Within HSE06, LiMgFeO3 [Imm2] (-1.5% uniaxial strain parallel to [001]) is found to have a magnetic moment of 0.00 μB per atom. Within HSE06, RbErS2 [R-3m] (-1% uniaxial strain parallel to [1-100]) is found to have a magnetic moment of 0.75 μB per atom.